Simulation summary

crystal, space group, functional, computed band gap [eV]
Ti3HBr5, "Cm, no. 8", rev-vdW-DF2, 0.56
Cs8Zr4Ti10TaSiAsO35, P1, HSE06, 2.78
BaLaTi2O5N, "Pmc21, no. 26", HSE06, 2.53
Mg2CoGa, "P63/mmc, no. 194", r2SCAN+rVV10, 0.00